First-principles data

AlTiN2 in No. 166; LDA; net magnetic moment μ: 0.00 μB/atom
CsYW2O8 in No. 15; r²SCAN; net magnetic moment μ: 0.00 μB/atom
Ti3AlN in Pm-3m; r²SCAN; net magnetic moment μ: 0.00 μB/atom
Ti3PdO in No. 63; r²SCAN; net magnetic moment μ: 0.00 μB/atom
TaTe3 in No. 63; r²SCAN+D4; net magnetic moment μ: 0.00 μB/atom
Pd2InSe3 in No. 164; r²SCAN+rVV10; net magnetic moment μ: 0.00 μB/atom
ilmenite CdTiO3 in No. 148; optB86b-vdW; net magnetic moment μ: 0.00 μB/atom
Nb3Ir5 in Amm2; r²SCAN; net magnetic moment μ: 0.00 μB/atom
HgAu2Se2 in No. 12; optB86b-vdW; net magnetic moment μ: 0.00 μB/atom
Ca4CdO5 in No. 87; r²SCAN; net magnetic moment μ: 0.00 μB/atom
BaOsO3 in Pm-3m; r²SCAN; net magnetic moment μ: 0.00 μB/atom
wolframite-type MnMoO4 in P2/c; r²SCAN+rVV10; net magnetic moment μ: 0.00 μB/atom
cubic spinel CdIn2O4; HSE06; net magnetic moment μ: 0.00 μB/atom
Er2OsAl3 in No. 194; r²SCAN (remark: 4f moments left out); net magnetic moment μ: 0.00 μB/atom
Sr3Lu4O9 in No. 146; r²SCAN+rVV10; net magnetic moment μ: 0.00 μB/atom
Mg5Rh3 in No. 139; r²SCAN+rVV10; net magnetic moment μ: 0.00 μB/atom
Cu2ZnAl in No. 25; r²SCAN; net magnetic moment μ: 0.00 μB/atom
Rh3InSnSe2 in No. 166; r²SCAN+rVV10; net magnetic moment μ: 0.00 μB/atom
CoSbSe in P2/m; r²SCAN+rVV10; net magnetic moment μ: 0.06 μB/atom
MgTi3N4 in Pm-3m; r²SCAN+rVV10; net magnetic moment μ: 0.00 μB/atom
Cs8Cu16PdV7Se32 in P1; r²SCAN+rVV10 (remark: the magnetic order is undecided); net magnetic moment μ: 0.02 μB/atom
Ag2ZnSnSe3S in Cm; r²SCAN+rVV10; net magnetic moment μ: 0.00 μB/atom
Tb4Pt3Cu in Pm; r²SCAN (remark: 4f moments left out); net magnetic moment μ: 0.00 μB/atom
CePd2Ga2 in No. 129; r²SCAN (remark: the magnetic order is undecided); net magnetic moment μ: 0.23 μB/atom
reidite (ZrSiO4); PBE0; net magnetic moment μ: 0.00 μB/atom
BaCaSn2 in Pmmn; r²SCAN; net magnetic moment μ: 0.00 μB/atom
BiSn7O16 in No. 71; r²SCANh; net magnetic moment μ: 0.00 μB/atom
V9C2N4 in P-3c1; r²SCAN; net magnetic moment μ: 0.00 μB/atom
Tb3Au2In3 in No. 189; r²SCAN (remark: 4f moments left out); net magnetic moment μ: 0.00 μB/atom
Al2TeS2 in No. 109; r²SCAN; net magnetic moment μ: 0.00 μB/atom
CoGe2 in Cmce; r²SCAN; net magnetic moment μ: 0.00 μB/atom
Hf6Co16Ge7 in No. 225; r²SCAN; net magnetic moment μ: 0.00 μB/atom